Simulation summary

Zn at the Σ13 (431) symmetric tilt grain boundary about [-111] in fcc Cu, substituting for Cu 3.1 Å from the boundary plane, one solute atom per 0.98 nm² / r2SCAN (remark: this method missed its lab check) / segregation energy from a substitutional site in bulk Cu (negative if bound): -0.06 eV